Crystal & Case & Functional & Remark & Result \\
\hline
aqueous Si-Si cleavage reaction between HF and the SiH2(SiH3)-SiH3 cluster model of silicon & with 2 extra explicit water molecules and 1 M etchant, via an associative route & DLPNO-CCSD(T)/CBS//B3LYP-D4 plus ωB97M-V/SMD solvation & this method missed its lab check & activation free energy at 25 °C (largest rise from the reactants or any earlier minimum) 139.4 kJ/mol; log10 of the Eyring rate constant per bond (s⁻¹) at 25 °C and 1 M etchant -11.6 \\
non-crystalline In–Ga–Zn oxide with [In]:[Ga]:[Zn] = 1:3:6 & Zn atom (bonded to 4 O; 2.51 Å from the defect) at an O vacancy (charge +2; the missing O was bonded to 1 Ga and 3 Zn; nearest metals Zn at 2.2 Å, Ga at 2.3 Å, Zn at 2.5 Å, Zn at 2.6 Å and Ga at 3.1 Å) & HSE06 on r2SCAN geometries & such values missed their lab check; a learned potential made the glass; includes a lasting rearrangement of the glass; the sign means little, as η is near 1 & ⁶⁷Zn NMR quadrupolar coupling parameter C_Q -24.9 MHz \\
3C-silicon carbide & Si-site Au, N↑ − N↓ equivalent to 2 μB at q = +1 and 3 μB at q = 0 & HSE06 + one-dimensional multiphonon theory & other routes probably dominate; such values missed their lab check badly, and real capture can be far faster & direct MPE electron capture cross section at 300 K (initial charge +1) 4e-23 cm²; direct MPE electron capture cross section at 150 K (initial charge +1) 3.7e-23 cm²; direct MPE electron capture cross section at 450 K (initial charge +1) 9.6e-23 cm²; direct multiphonon electron capture coefficient at 300 K for the defect in charge state +1 8.4e-16 cm³/s; activation energy of the electron capture cross-section near 300 K, charge state +1 0.03 eV \\
hydroxylated monoclinic ZrO2(-111), with 4.5 bridging OH per nm² & reaction O-H* + ZrBr4 → O-ZrBr3* + HBr (first ligand exchange), 1.33 nm² cell & RPBE//r2SCAN+rVV10 & not checked against measurements & binding energy before reaction (negative if bound) -0.73 eV; energy of reaction between isolated reactants and isolated products -0.21 eV; reaction energy to the adsorbed product state, referenced to the separated reactants, before desorption -0.31 eV; product desorption energy 0.09 eV \\